First-principles data

gaseous MoCl4(OMe), name: tetrachloro(methoxo)molybdenum by ωB97M-V//ωB97X-D3(BJ) (remark: not checked against measurements; unsure, as CCSD(T) disagrees) => VIE 9.19 eV
the reaction Ru(CO)4* → Ru(CO)3* + CO* on Ru(0001) precovered with 7.9 O per nm², 1.02 nm² cell by rev-vdW-DF2 (remark: this method missed its lab check on clean surfaces' barriers; a ligand is bound by another atom than usual) => transition-state energy relative to the adsorbed reactant 0.18 eV
hydrogenated amorphous silicon carbonitride (a-SiCN:H, 21 at.% H, Si46N32C26H28 cell), reaction Si-H + HBr → Si-Br + H2 of one molecule with one Si-H bond, one low-product-energy Si–H bond of 1.49 Å, attacked Si with 1 H, 2 N and 1 C neighbours, leaving H with 1 Si neighbours by rev-vdW-DF2 on r²SCAN+rVV10 geometries (remark: the same calculation in r2SCAN+rVV10 missed its lab check on reaction energies; the glass is a bond-switching model; this glass's gap and easiest reactions may be those of defects) => reaction energy (relative to the gas-phase molecule and pristine glass, by-product in the gas phase, negative if exothermic) -1.14 eV
bare cobalt (0001) substrate, band of the C-C stretch of CH bonded to two C (mixed with the bend of CH bonded to two C and Co; the 4th highest in wavenumber of 4 such; one mode per cell) at the reacting site after the step aniline → NHPh* + H* (aniline dissociates at a bond to H), 0.8 nm² surface cell by PBEsol (remark: not checked against measurements; the product may have lower forms) => absolute IR intensity A per cell (E-field perpendicular to the surface) 1.4 km/mol
wurtzite Ga0.67Sc0.33N(0001) sandwiched between short-circuited Zr-terminated ZrB2(0001) electrodes, 8 cation planes thick, ordered alloy with zigzag chains of the rarer cation, AlB2-type ZrB2 strained to fit the film, single domain, planes counted from the interface that the polarization points away from by r²SCAN+rVV10 (remark: not checked against measurements; an interface reacted) => mean QTAIM charge of the cations in cation plane 1 1.58 e, mean QTAIM charge of the cations in cation plane 2 1.68 e, mean QTAIM charge of the cations in cation plane 3 1.69 e, mean QTAIM charge of the cations in cation plane 4 1.70 e, mean QTAIM charge of the cations in cation plane 5 1.69 e, mean QTAIM charge of the cations in cation plane 6 1.69 e
halite-structure MgO with 4 B and 2 vacancies on the Mg sublattice per 16 formula units, stress-free monoclinic cell (Cm), most stable ordering examined, a ≤ b ≤ c in pseudocubic notation, constant-strain values for one domain at 0 K by PBEsol (remark: the same calculation in r2SCAN+rVV10 missed its lab check; the rock-salt cell is partly reconstructed; r2SCAN+rVV10 misses the rise in permittivity seen in real (Be,Mg)O films) => smallest principal static dielectric constant εs,min 7.47, intermediate principal static dielectric constant 7.92, static dielectric constant κ along the highest-permittivity principal axis 8.11
the gas-phase ion-pair formation e⁻ + AlMe2(dmae) → AlMe2⁻ + dmae⁺ (rearranged) + e⁻, dmae: 2-dimethylaminoethoxo by CCSD(T)//ωB97X-D3(BJ) (remark: not checked against measurements) => 0 K thermochemical limit for the reaction 9.66 eV
aniline adsorbed on GaAs(110), with one OH on each top Ga and one H on each top As, coverage 0.74 per nm², intact by r²SCAN+rVV10 (remark: the clean slab may have lower forms; a bond of the surface opens) => d_min(H···O) for N-H···O hydrogen bonds donated by the adsorbate 1.92 Å, largest-magnitude change in C-N bond length on adsorption (signed) -0.018 Å, largest-magnitude change in N-H bond length on adsorption (signed) 0.013 Å
ferroelectric Pca2_1 ZrO2(001) film sandwiched between W(110) electrodes under short-circuit conditions, 8 cation planes thick, bcc W strained to fit the film, abrupt single-domain model, polarization counted from cubic fluorite, with 1/2 O removed for each outermost cation at its top interface, polarized toward the top interface, planes counted from the interface that the polarization points away from by r²SCAN+rVV10 (remark: not checked against measurements) => N(EF) in cation plane 7 0.017 per eV per cation, N(EF) in cation plane 8 0.25 per eV per cation
N vacancy with added O near the interface of SiO2 on Si3N4 (model 2), 0.0 angstroms inside the Si3N4 (amorphous) from interface 1 by HISS (remark: one site in one model; the same calculation in HSE06 missed its lab check) => trap energy ET − EV for the +1/0 transition, with respect to the a-Si3N4 valence band 2.50 eV, trap energy ET − EV for the 0/-1 transition, with respect to the a-Si3N4 valence band 3.52 eV
otherwise H-covered Ge(111), reaction I* + H* → HI(g) (recombinative desorption) at two neighbouring top atoms (Ge-I and Ge-H), 1.25 nm² cell by r²SCAN+rVV10 (remark: this method missed its lab check on barriers; no saddle was found) => forward activation energy 2.73 eV
beta-Si3N4 (space group P63/m), Hg on Si's site, charge -1, spin 1/2, about Cs symmetry, nucleus: N with 2 Si at 1.65 to 1.66 Å and 1 Hg at 2.07 Å, 3.39 Å from the atom with the most spin, mean of 2 alike by r²SCAN on HSE06 geometries => ¹⁴N quadrupole coupling constant e²qQ/h -1.57 MHz, net unpaired spin inside the atomic Voronoi polyhedron 0.066 electrons
cubic Y2O3 (space group Ia-3), Cl on O's site, charge -1, spin 1, about C1 symmetry by DD-PBE0 on HSE06 geometries => N↑ − N↓ summed over all Cl atoms 0.01 electrons, N↑ − N↓ summed over all O atoms 0.69 electrons, N↑ − N↓ summed over all Y atoms 1.30 electrons
a-SiO2 (4.1 OH/nm²), band of the N-C stretch of CH3 bonded to N (mixed with the N-C stretch of CH2 bonded to C and N; one mode per cell) at the reacting site after the step O-H* + (O)2Hf(NEtMe)2* → (O)3Hf(NEtMe)* + HNEtMe (earlier: Hf(NEtMe)4 binds at O-H and loses NEtMe as HNEtMe, then the grafted group loses NEtMe as HNEtMe to another O-H), 1.5 nm² surface cell by PBEsol (remark: such values missed their lab check in r2SCAN+rVV10; one small patch, and a learned potential made the glass; the product may have lower forms) => harm. freq. 1162 1/cm
amorphous In-Ga mixed oxide with a molar In-to-Ga ratio of 3:1, In atom (bonded to 5 O; to 6 O without the defect; 2.34 Å from the defect) at an O vacancy (charge +2; the missing O was bonded to 2 In and 2 Ga; nearest metals Ga at 2.2 Å, Ga at 2.3 Å, In at 2.3 Å, In at 2.4 Å and Ga at 3.6 Å) by HSE06 on r²SCAN geometries (remark: such values missed their lab check, which had only other elements; a learned potential made the glass) => QCC C_Q for In-115 202 MHz
reaction Ni(EtCp)2(g) + 37/2 O2(g) → Ni(s) + 14 CO2(g) + 9 H2O(g) by rev-vdW-DF2 (remark: this method missed its lab check, putting depositions too far uphill) => reaction energy from total electronic energies -77.09 eV, free energy change of the reaction at 200 °C, 1 bar of each gas -78.50 eV, free energy change of the reaction at 300 °C, 1 bar of each gas -78.89 eV, free energy change of the reaction at 400 °C, 1 bar of each gas -79.28 eV
gaseous Zr(OMe)4(SMe2), name: (dimethyl sulfide)tetramethoxozirconium by G0W0@ωB97X-D3(BJ)//ωB97X-D3(BJ) (remark: not checked against measurements) => binding energy of occupied level 1, counted from the highest, with levels of like energy grouped 9.1 eV, binding energy of occupied level 2, counted from the highest, with levels of like energy grouped 9.6 eV, binding energy of occupied level 3, counted from the highest, with levels of like energy grouped 10.0 eV, binding energy of occupied level 4, counted from the highest, with levels of like energy grouped 10.3 eV, binding energy of occupied level 5, counted from the highest, with levels of like energy grouped 10.7 eV, binding energy of occupied level 6, counted from the highest, with levels of like energy grouped 11.8 eV
adsorbed CH3CH2I → adsorbed C2H5 + adsorbed I on Rh(111) bearing 2.5 Me-amd ligands per nm², 1.57 nm² cell, Me-amd: N,N'-dimethylacetamidinate by RPBE//rev-vdW-DF2 (remark: not checked against measurements) => reaction energy relative to isolated adsorbed species, without coadsorbate interactions -1.19 eV
alpha-aluminium oxide, Ca_Al–Cl_O, charge +2, spin 1, about C1 symmetry, nucleus: Al with 6 O at 1.80 to 2.11 Å, 5.9 Å from the atom with the most spin by PBEsol on HSE06 geometries => net unpaired spin inside the atomic Voronoi polyhedron -0.002 electrons
bare Re(0001), ordered monolayer of the phosphonic acid C8H19O3P (R-PO(OH)2 → RPO3H* + ½ H2, R = octyl), 4.36 molecules per nm², 2 per cell by optB88-vdW on rev-vdW-DF2 geometries (remark: not checked against measurements; noisy by about 0.05 eV) => work function Φ of the uncoated substrate 5.26 eV
amorphous In-Ga-Zn oxide (In:Ga:Zn = 3:2:1), O atom (bonded to 2 Ga and 1 Zn; 3.32 Å from the defect) at an O vacancy (charge +2; the missing O was bonded to 2 In, 1 Ga and 1 Zn; nearest metals Ga at 2.0 Å, In at 2.1 Å, Zn at 2.2 Å, In at 2.2 Å and In at 3.4 Å) by LAK on r²SCAN geometries (remark: such values missed their lab check; a learned potential made the glass) => ¹⁷O C_Q 5.27 MHz
bixbyite In2O3 (space group Ia-3), Li on In's site, C2-symmetric In site, charge +1, 1 unpaired electron by r²SCAN (remark: rough, as an atom is too loosely held to be harmonic) => Li–O bond-stretching stiffness for each of the 2 O atoms closest to Li 1.2 eV/Å², Li–O bond-stretching force constant k (3rd–4th closest O atoms) -0.3 eV/Å², radial spring constant between lithium and the 5th to 6th closest oxygen atoms 0.4 eV/Å²
gallium antimonide (space group F-43m), under (110)[1-10] shear, all other stress components relaxed by r²SCAN => length of the most stretched Ga–Sb bond at 0% shear strain 2.657 Å, length of the most stretched Ga–Sb bond at 1.4% shear strain 2.657 Å, length of the most stretched Ga–Sb bond at 3.5% shear strain 2.658 Å, length of the most stretched Ga–Sb bond at 7% shear strain 2.659 Å, length of the most stretched Ga–Sb bond at 10.5% shear strain 2.662 Å, length of the most stretched Ga–Sb bond at 14% shear strain 2.667 Å
shorted capacitor of polar (Pca21) Hf0.5Zr0.5O2 (001) on Ti-ended TiN(111) and under Pd(111), 8 cation planes thick, ordered alloy, rock-salt TiN and fcc Pd strained to fit the film, abrupt single-domain model, polarization counted from cubic fluorite, polarized toward the top interface by RPBE on r²SCAN+rVV10 geometries (remark: the same calculation in HSE06 missed its lab check; the top electrode is strained by up to 5.4%) => electron barrier height for polarization directed away from the interface 1.08 eV, Φn (P pointing toward the interface) 3.13 eV, p-type SBH (polarization away from the interface) 3.15 eV, Φp (P pointing toward the interface) 1.10 eV
α-PdCl2, (110) surface, reaction Pd* + en(g) → Pd(en)* (en = ethylenediamine) at a top Pd atom (originally bonded to 4 Cl), 1.55 nm² supercell by RPBE//r²SCAN+rVV10 (remark: not checked against measurements) => reaction energy of ligand uptake -0.75 eV
α-Ga2O3 (R-3c) doped with F on 2.08% of the O sites (1.3×10²¹ cm⁻³), periodically doped with neutral impurities, r2SCAN cell parameters from before doping, excluding SOC by TASK on r²SCAN geometries (remark: the same calculation in HSE06 missed its lab check) => optical effective mass of the undoped host in the rigid-band approximation at the same electron concentration 0.447 m₀, unscreened free-carrier plasma energy from rigid filling of the undoped host's conduction bands to the same electron concentration 2.00 eV
clean (100) facet of the cubic polymorph of TaN (distorted structure), N atom (bonded to H and 2 C, and to Ta of the surface) of intact adsorbed pyrrole, at a coverage of 0.65/nm² by r²SCAN ΔSCF on r²SCAN+rVV10 geometries (remark: its lab check passed, but had no case like this; the thin slab distorts; the surface is metastable, as it has a lower form; the slab is probably too thin, so it may be 0.4 eV off) => N 1s BE (vs. EF, one-point calibration to experiment) 400.01 eV, N 1s chemical shift referenced to the substrate's own N 1s line 1.59 eV, initial-state term of ΔEB(N 1s) relative to the substrate line 0.23 eV, final-state term of ΔEB(N 1s) relative to the substrate peak 1.36 eV
β-gallia, Au_Ga defect, charge +1, spin 1/2, on the Ga site with 6 O at a mean 2.00 Å, about C1 symmetry, nucleus: Ga with 6 O at 1.91 to 2.19 Å, 3.17 Å from the atom with the most spin by DD-PBE0 on HSE06 geometries => CQ(⁶⁹Ga) 17.0 MHz, net unpaired spin inside the atomic Voronoi polyhedron -0.002 electrons
low-density amorphous InGaZnO4 (4.75 g/cm³), H atom (neighbours Ga at 1.56 Å (which has 3 O); nearest O at 2.77 and 2.97 Å) at an O vacancy holding one H (charge 0; as H on metal; the missing O was bonded to 1 Ga and 2 Zn; nearest metals Ga at 1.7 Å, Zn at 2.8 Å, Zn at 2.8 Å, In at 3.0 Å and In at 3.6 Å) by r²SCAN (remark: not checked against measurements; a learned potential made the glass; this form is never the stable one in HSE06) => A_iso(¹H) 16.3 MHz, smallest-magnitude principal value of the ¹H hyperfine tensor 13.8 MHz, second-strongest principal hyperfine coupling to the hydrogen-1 nucleus 14.2 MHz, largest-magnitude eigenvalue of the ¹H hyperfine matrix 20.8 MHz
(Ca, Ti)-codoped w-GaN with Ca on 8.33% and Ti on 8.33% of cation sites, (0001)-oriented film at 0% biaxial strain, single Ga40Ca4Ti4N48 special quasirandom structure, monodomain by r²SCAN+rVV10 (remark: not checked against measurements) => elastic stiffness coefficient c11 (Voigt notation) 305 GPa, elastic stiffness coefficient c12 (Voigt notation) 135 GPa, elastic stiffness coefficient c13 (Voigt notation) 108 GPa, elastic stiffness coefficient c33 (Voigt notation) 307 GPa, elastic stiffness coefficient c44 (Voigt notation) 80 GPa
hydrogen in-diffusion at Pt(111), most weakly bound H of a 10.6 atoms/nm² adlayer (5 per cell), others left on the surface, from its most stable site ≤2.15 Å deep to the most stable one 2.15–4.3 Å deep, no tunneling by BEEF-vdW + harmonic transition-state theory on rescaled rev-vdW-DF2 geometries and vibrations (remark: not checked against measurements) => log₁₀ rate constant (s⁻¹) at 200 °C 10.5, log₁₀ rate constant (s⁻¹) at 300 °C 10.9, log₁₀ rate constant (s⁻¹) at 400 °C 11.2
one Sr atom on free-standing monolayer 1H-WS2 with a vacancy of one W and three of its S neighbours (cut from the upper face) by HSE06+rVV10 on r²SCAN+rVV10 geometries (remark: not checked against measurements; leaving the opening costs more) => crossing barrier from the upper face to the lower face, with the landed adatom as initial state 1.82 eV, through-sheet diffusion barrier from below, starting at the landing site 1.92 eV